Simulation summary

Calculations on a hydroxyl's O at interstitial H (charge +1) in amorphous InGaZnO4 generated with a cooling rate of 270 K/ps with LAK with a full core hole on r2SCAN geometries (remark: such values missed their lab check; a learned potential made the glass; some sites include a lasting rearrangement of the glass) yield an O K-edge onset (σ = 0.25 Mb, 1 eV broadening, calibrated to expt. ZnO peak, avg. of 16 sites) of 533.57 eV, an oxygen K-edge X-ray absorption threshold, lowest of 16 sites, taken where the cross section reaches 0.25 Mb with 1 eV broadening and calibration against the measured peak of ZnO of 532.79 eV, a maximum O K-edge absorption onset over 16 sites (cross-section threshold 0.25 Mb, 1 eV broadening, calibrated to the measured ZnO peak) of 534.23 eV, a spread (1 s.d.) of the X-ray absorption onset at the oxygen K edge among 16 sites of 0.41 eV, a mean O K-edge leading-edge position at 0.25 Mb for the 3 sites with 2 In and 1 Zn in the first coordination shell (1 eV broadening, calibrated to the experimental ZnO peak position) of 533.33 eV and a mean O K-edge leading-edge position at 0.25 Mb for the 3 sites with 1 In and 1 Ga in the first coordination shell (1 eV broadening, calibrated to the experimental ZnO peak position) of 533.57 eV. With rev-vdW-DF2, we obtain for CHOH adsorbed on Ni/Si-terminated NiSi(010) (axes b < a < c) a net charge of the adsorbed species by Bader analysis of -1.22 e, an adsorbate-induced work function change, one adsorbate per 1.16 nm² of -0.23 eV and a highest adsorbate normal-mode frequency (harmonic approximation) of 3409 1/cm. Calculations on gaseous CoCp(CO)(PH3)⁺ (doublet, cation of: carbonyl(cyclopentadienyl)(phosphine)cobalt) with ωB97X-D3(BJ) yield a center-to-ligand d_min(Co–C) of 1.833 angstrom, a longest Co–C distance from the central atom to a ligand of 2.139 angstrom, a r(Co-P) of 2.211 angstrom, a C–Co–Cp(centroid) angle of 127 degrees, a bond angle ∠(C–Co–P) of 99 degrees and a Cnt–Co–P angle (Cnt = cyclopentadienyl centroid) of 128 degrees. Calculations on the etch step (*O)2Si(CH3)2 + H2O(g) → (*O)2Si(CH3)(OH) + CH4(g) (H2O replacing CH3) on a-SiO2 with 4.1 Si-CH3 groups/nm² (central Si with r(Si–O) = 1.64, 1.65 Å and r(Si–C) = 1.84, 1.85 Å before reaction, scissile bond 1.85 Å, A_cell = 1.45 nm²) with r2SCAN+rVV10 (remark: one patch of a glass that a learned potential made; one site of one small amorphous model) yield a highest occupied level of the slab relative to the vacuum level before reaction of -7.25 eV, a pre-reaction lowest unoccupied energy level of the slab with respect to vacuum of -1.11 eV and a change in outward dipole moment per cell from the initial surface to the transition state of 0.05 e Å. With HSE06 on r2SCAN+rVV10 geometries, we obtain for brookite TiO2 with 2 Zn for Ti and 2 O vacancies in 8 formula units (lowest-energy configuration found, zero stress) (remark: the same calculation in r2SCAN+rVV10 missed its lab check; the rutile cell is probably only metastable; these methods wrongly put other TiO2 phases below rutile; the brookite cell's phonons weren't tested) a relative phase energy E − E(rutile) of -150.9 meV per formula unit. Calculations on a self-supporting (001)-cut sheet of tetragonal anatase (I41/amd) TiO2 made up of 6 layers of cations (2×2 cell, with 1 × (3 O replaced by 2 N) on each face per 57 Å² cell) with r2SCAN+rVV10 (remark: not checked against measurements) yield a d_1,2 (cation layers numbered from the surface, mean of both surfaces) of 2.197 angstrom, a d_2,3 (cation layers numbered from the surface, mean of both surfaces) of 2.385 angstrom and a d_3,4 (cation layers numbered from the surface, mean of both surfaces) of 2.392 angstrom. Calculations on a stack of MoS2, WS2 and WS2 (bottom to top) in AbA CaC BcB stacking (atomic planes listed from the bottom, A/B/C for anions, layers strained to share one in-plane unit cell) with optB86b-vdW (remark: not checked against measurements) yield a calculated band-gap energy of 1.13 eV. Calculations on a free-standing ZrO2 slab (parent phase: polar orthorhombic Pca21, orientation: (101), cation layers: 8) (polar direction c, 37 Å² surface cell with 1 H⁺ attached to the negative face and 1 Cl⁻ to the positive face) with r2SCAN+rVV10 (remark: not checked against measurements) yield a ⟨q_Bader⟩ of cations in cation layer 7 (numbered from the surface that P points to) of 2.67 e and a ⟨q_Bader⟩ of cations in cation layer 8 (numbered from the surface that P points to) of 2.61 e. Calculations on the recoil ejection of SiF from the surface of β-Si3N4(0001) with 6.0 F and 6.0 NH per nm² (kick 25° from the outward normal at a random open azimuth to the group SiF as a whole, which has 3 Si-N bonds to the surface and whose Si lies 1.28 Å below the highest atom, 1.50 nm² cell at 0 K) with r2SCAN molecular dynamics (remark: not checked against measurements; the threshold for a recoil of one of its atoms alone could be quite different) yield a threshold recoil energy of 21.3 eV and a threshold recoil energy normalized to the frozen-atom removal energy of 1.61. Calculations on an F atom (bonded to Al of the surface; F-surface Al 1.68 Å) of reacted SF6 (split into F3S (on N) and 3 × F (on Al)) on pristine AlN (10-10) facet (coverage = 1.08/nm2) with r2SCAN ΔSCF on r2SCAN+rVV10 geometries (remark: not checked against measurements; other products may be lower) yield a F 1s core-level shift with respect to S-bound F in gaseous SF6 of -6.17 eV, an initial-state contribution to the fluorine 1s chemical shift from fluorine bonded to sulfur in SF6 vapour of -4.63 eV and an electronic relaxation part of the fluorine 1s XPS shift, referenced to F attached to S in SF6 vapour of -1.54 eV. Calculations on the reaction TiBr4* + SiH3* → TiBr3* + SiH3Br* on Si-terminated TiSi(210) (axes b < c < a) with harmonic transition-state theory on RPBE//rev-vdW-DF2 yield a log₁₀(k_−1/s⁻¹), reverse step, per site with θ = 1 for each reacting adsorbate, T = 300 °C of 3.5. Calculations on Co_i in 4H-SiC (total spin moment of 2 μB in the +1 charge state and 1 μB in the 0 charge state, with a metastable structure in the +1 charge state) with HISS + one-dimensional multiphonon theory with HSE06 coupling (remark: one charge is never the lowest (negative U); from an extrapolated curve; other routes probably dominate; such values missed their lab check badly, and real capture can be far faster) yield a hole capture cross section by direct multiphonon emission at 300 K for the defect in charge state 0 of 3.1e-22 cm². Calculations on the gas-phase dissociative electron attachment e⁻ + CrO2HEt → CrO2H⁻ + C2H5 with r2SCAN-D4//ωB97X-D3(BJ) (remark: not checked against measurements; the double hybrid and the other functionals disagree) yield a reaction threshold energy from thermochemistry at 0 K of -0.32 eV. Calculations on breakdown of Ir(C2H5)F5 already adsorbed on iridium (111) into IrF5* and C2H5* with r2SCAN+rVV10//rev-vdW-DF2 (remark: this method puts whole depositions too far uphill) yield a reaction energy relative to isolated adsorbed species, without coadsorbate interactions of -0.36 eV. Calculations on the vapor-phase conversion of InF3 and SiCl3 into InF2 and SiCl3F by an abstraction mechanism with r2SCAN-D4//ωB97X-D3(BJ) yield an enthalpy change from reactants to products at 298 K of -214.5 kJ mol⁻¹. With ωB97M-V/SMD//B3LYP-D4 with 12 explicit outer waters, we obtain for [FeF(H2O)5]+ (solvent: water) (OC-6 geometry, quintet) a total charge on the outer waters from IAO population analysis of 0.22 e. With r2SCAN+rVV10, we obtain for Sb6/MoS2 monolayer, freestanding, with 1 in 16 top S atoms vacant (adsorbed without reacting with the surface) (remark: this method missed its lab check; only one of the forms has an atom in the vacancy; the flat form isn't level) an energy of the heaped or upright form less the flat-lying form of -3.64 eV. Calculations on interstitial La in LaSi2 (space group I41/amd) (in an open site, not as a dumbbell, lowest such form found) with RPBE + dilute-defect thermodynamics with r2SCAN vibrations (remark: not checked against measurements) yield a log₁₀ of the thermal-equilibrium defect concentration per lattice site at 400 °C at exact stoichiometry of -50.7, a log10 of the equilibrium defect site fraction (per lattice site) at 400 °C, 0.2 at.% La excess of -44.0 and a log10 of the equilibrium defect site fraction (per lattice site) at 400 °C, 0.2 at.% Si excess of -53.8. With transition-state theory on r2SCAN+rVV10, we obtain for the reaction MoCl4* + H2 → MoHCl3* + HCl on Si(100)-(2×1), with one H on each dimer atom, carrying the product of Si-H* + MoCl5 → Si-MoCl4* + HCl (surface cell area 1.18 nm², p = 10 Pa) (remark: not checked against measurements) an Arrhenius Ea of the reaction from the adsorbed state at 250 °C of 0.76 eV, a base-10 logarithm of the Arrhenius A factor for reaction from the adsorbed precursor state in s⁻¹ at 250 °C of 9.2, a decadic logarithm of the rate coefficient in s⁻¹ for reaction out of the adsorbed state at 250 °C of 1.9, a decadic logarithm of the reverse reaction rate constant, k in s⁻¹, at 250 °C of 11.0, an Ea for desorption of the gaseous product (Arrhenius, 250 °C) of 0.15 eV and a log10 of the prefactor of desorption of the gaseous product in s⁻¹ at 250 °C of 13.9. With HSE06-D3(BJ)//r2SCAN+rVV10, we obtain for the etch step *Hf + *OH + HCl(g) + H2O(g) → *Hf-Cl + H2O(g) + H2O(g) (HCl turning OH into H2O, with H2O as the proton's relay) on aminated monoclinic HfO2(001), with 3.8 bridging NH2 and 3.8 bridging OH per nm² (1.06 nm² cell) (remark: not checked against measurements; the surface is metastable, as it has a lower form) a pre-reaction coadsorption energy of both molecules, negative when bound of -0.82 eV and a ΔE (separated reactants → separated products, best site) of 0.53 eV. Calculations on wz-GaN:Mg,Si with 8.33% Mg and 8.33% Si as percentages of all cation sites (cell and ions relaxed to zero stress, single Ga40Mg4Si4N48 SQS cell) with DFT (r2SCAN) (remark: not checked against measurements) yield a lattice parameter a of 3.176 angstrom and a cell parameter c of 5.170 angstrom. Calculations on Al(acac)(CH3)(ads) on Cu(111) (acac: acetylacetonate) with optB88-vdW//rev-vdW-DF2 (remark: the same calculation in rev-vdW-DF2 missed its lab check) yield a formation energy referenced to solid Al and gas-phase CH4, H2O and H2 of 2.49 eV. Calculations on Ru diffusion via vacancies in Mo2N (space group I41/amd) (on the Mo sublattice, in a pair with one Mo vacancy) with PBEsol on r2SCAN geometries (remark: the same calculation in r2SCAN missed its lab check; the host's order may not be its lowest; the perfect host can distort, which makes this less sure; may not be converged with the cell's size; a lower path may be missing) yield an Ea for diffusion at constant cv of 2.23 eV. With r2SCAN + Boltzmann transport with a constant mean free path, we obtain for LaPdO3 (space group Pnma) (r2SCAN structure, axes c < a < b) (remark: not checked against measurements) a three-axis-averaged transverse orbital Δρ/ρ(0) at Bℓ = 100 T nm (ℓ the mean free path) of 1.5 %, a three-axis-averaged transverse orbital Δρ/ρ(0) at Bℓ = 1000 T nm (ℓ the mean free path) of 37 %, a longitudinal Lorentz-force magnetoresistance Δρ/ρ0 (three-axis mean, B × mean free path = 100 T nm) of 1.1 % and a longitudinal Lorentz-force magnetoresistance Δρ/ρ0 (three-axis mean, B × mean free path = 1000 T nm) of 18 %. Calculations on Br-adsorbed Pt(111) (θ = 15.0 Br/nm², initially adsorbate-free surface) (simulation cell with a 0.80 nm² cross-section parallel to the surface) with r2SCAN+rVV10 (remark: a rebuilt layer, which a real surface needn't reach; r2SCAN+rVV10's magnetism here may be an artefact) yield a q_Br from Bader charge analysis, averaged over added Br with 1 Pt in the first coordination shell of -0.23 e and a r(Br-Pt), average bond length for added Br atoms bonded to 1 Pt of 2.443 angstrom. Calculations on polar orthorhombic Hf0.5Zr0.5O2 (space group 29) with cation-site Co at 3.12% and compensating O vacancies on 1.56% of the O sublattice (zero pressure, single Zr16Hf15CoO63 SQS realization, lowest switching path found with all atoms free to move independently, 32 f.u.) with r2SCAN+rVV10 yield a saddle-point volume per cation site of 33.42 Å³ and a calculated band-gap energy (at the transition state) of 2.31 eV. Calculations on bis(ethylcyclopentadienyl)ruthenium adsorbed on a full inhibitor layer of aniline (bound by aniline + OH* → C6H6N* + H2O; 4.5 per nm²), less one molecule per cell, on amorphous Al2O3 with 7.2 OH per nm² (1.11 nm² cell) with transition-state theory on rev-vdW-DF2//r2SCAN+rVV10 (remark: not checked against measurements; crowded by its periodic images; one patch of a glass that a learned potential made; the slab has a lower form; with estimated vibrations) yield an Arrhenius activation energy of molecular desorption at 250 °C of 0.55 eV, a log10 of the first-order rate constant for molecular desorption in s⁻¹ at 150 °C of 11.7 and a log10 of the first-order rate constant for molecular desorption in s⁻¹ at 250 °C of 12.9. Calculations on an In atom (bonded to 5 O; 3.51 Å from the defect) at an O vacancy (charge 0; the missing O was bonded to 2 In, 1 Ga and 1 Zn; nearest metals Ga at 1.3 Å, In at 2.0 Å, In at 2.4 Å, Zn at 2.5 Å and In at 3.5 Å) in amorphous InGaZnO_x (In/Ga/Zn molar ratio 4/1/1) with DFT (r2SCAN) (remark: not checked against measurements; a learned potential made the glass; with the core hole its sign may differ) yield an In 1s BE shift (initial state only) vs. mean In BE of the defect-free film of 0.19 eV and an In 1s BE shift (initial state only, same atom, defective minus pristine) of 0.08 eV. Calculations on the reaction Al(CH3)3* → Al(CH3)2* + CH3* on Al-terminated RuAl(100) precovered with 2.8 CH3 per nm² (1.07 nm² of surface per periodic cell) with rev-vdW-DF2 yield a dTS(Al-C), breaking bond of 3.79 angstrom, a ν‡ (magnitude of the imaginary frequency, fixed slab) of 187 1/cm, a net atomic Bader charges summed over the adsorbate in the transition state of -0.37 e and a ZPE correction to the forward barrier of -0.05 eV. Calculations on the K–Zn pair (neutral atoms, isolated) (most stable electronic state found) with scalar-relativistic r2SCAN yield a HOMO energy at 3 Å of -2.50 eV and a HOMO energy at 3.25 Å of -2.54 eV. With r2SCAN+rVV10, we obtain for monoclinic (P21/c) HfO2 with Y on 6.25% of the cation sites, Ti on 3.12% of the cation sites and compensating vacancies on 1.56% of the O sites (stress-free, one quasi-random Hf29Y2TiO63 cell) (remark: not checked against measurements) an energy relative to the polar orthorhombic Pca2_1 phase of -40.6 meV per formula unit. Calculations on the gas-phase dissociative ionization e⁻ + CH2Ph → C7H6 (SMILES [CH]c1ccccc1) + H⁺ + 2 e⁻ (parent molecule: benzyl radical) with B2GP-PLYP-D3(BJ)//ωB97X-D3(BJ) (remark: not checked against measurements; spin-contaminated; a ground state's spin is unsure) yield a reaction threshold energy from thermochemistry at 0 K of 18.24 eV.